Computed values

## Sc2InN3 (space group Immm)
PET-MAD-S 1.6 (machine-learned potential) results
average volume per atom: 11.8 Å³ per atom

## RuPdNi2Ge4 (space group Pm)
MACE-MPA-0 (machine-learned potential) results
Hill-averaged shear modulus G$_H$: 48.48 GPa
Young's modulus (Voigt–Reuss–Hill average): 129.1 GPa
VRH Poisson's ratio: 0.331
polycrystalline P-wave velocity: 4.728 km s⁻¹
transverse wave speed c$_T$ in a polycrystalline solid: 2.375 km s⁻¹
Debye temperature from elastic wave velocities: 322.5 K

## cubic thallium hexachlorostannate (Tl$_2$SnCl$_6$) (space group Fm$\bar{3}$m), -1.2% biaxial strain in the (001) plane
r2SCAN meta-GGA results
E$_{strained}$ − E$_{unstrained}$: 0.700 meV per atom
direction-averaged in-plane stress σ$_{ip}$ (positive for tension): -0.346 GPa

## In2GaAlSe6 (space group P-6m2, No. 187)
SevenNet-0 (machine-learned potential) results
remark: without LO-TO splitting
highest phonon wavenumber at q = 0 (without LO–TO splitting): 323 cm⁻¹